Within PBEsol, TiSiO4 (space group Pmc21) is found to have a minimum optical phonon frequency ω_min at the Γ point (imaginary modes negative) of 76.92 cm^-1, a relative permittivity εr (electronic contribution, averaged over directions) of 3.589 and a directionally averaged long-wavelength refractive index of 1.895.

NbRuCo2 (space group P4/mmm) (on the lattice of VRuCo2) was studied in PET-OMat-S (machine-learned potential), where its minimum optical phonon frequency ω_min at the Γ point (imaginary modes negative) equals 181.3 cm^-1.